Computed values

Crystal & Symmetry & Functional & Shear modulus μ [GPa] & Young's modulus of elasticity [GPa] & Poisson's ratio & Mass per unit volume [g/cm3] & Bulk modulus −V(∂P/∂V) [GPa] & Universal anisotropy \\
\hline
AlTa$_{2}$O$_{6}$ & P4$_{2}$/mnm, No. 136 & DFT (r2SCAN) & 131 & 336 & 0.28 & 8.36 & 258 & 0.87 \\